{"compound": "(001) face of fluorinated anatase TiO2 (terminal F: 4.7 per nm²) after 0.8 O per nm² were each replaced by 2 F atoms", "system": "removal of one surface atom as TiF4(g), 1.28 nm² supercell", "method": "HSE06//r2SCAN+rVV10", "remark": "not checked against measurements; a rebuilt layer, which a real surface needn't reach; an upper bound", "removal energy at the easiest site found, with any ligands taken from the surface [eV]": 4.28}
{"compound": "V_As near the HfO2/GaAs(110) interface", "system": "distance into GaAs from interface 1 of 5.0 Å, interface 1 being the upper (110) face of GaAs against HfO2, neighbours 4 Ga", "method": "HISS", "remark": "one site in one model; shallow levels aren't counted; the defect moves or rebonds away from this site", "equilibrium trap charge state with the Fermi level at E_v of GaAs [e]": 3, "stable charge state at the CBM of GaAs [e]": -3}
{"compound": "clean α-Al2O3(0001)", "system": "surface Al atom (bonded to 3 O, and to Cl of the adsorbate; 0.3 Å above the adsorbate-free surface's top heavy atom) beside intact adsorbed SiH3Cl, adsorbed at a surface density of 0.73 × 10¹⁴ per cm²", "method": "r2SCAN on r2SCAN+rVV10 geometries", "remark": "partly dissociated, with a bond stretched by over 18%; at best metastable, as a reacted form is lower; a bond of the surface opens", "Bader charge on Al in the ground state [e]": 2.47, "QTAIM charge of Al in the presence of the core hole, including the hole's charge [e]": 2.91}
{"compound": "GaP", "space_group": "#216", "system": "P PKA, primary knock-on atom with 4 bonds to Ga, initial kinetic energy 18.8 eV, directed along [0.75 0.4 1], 54° from head-on with a bonded neighbor, aimed 1.3 Å wide of the P atom 3.6 Å ahead, one 144-atom simulation at 0 K", "method": "r2SCAN molecular dynamics", "number of surviving Ga vacancies": 0.00, "number of surviving P vacancies": 1, "residual misplaced atom count (interstitial, shifted or anti-site)": 2, "number of atoms relocated to another lattice site of their own species": 0.00, "final PKA displacement [Å]": 4.8}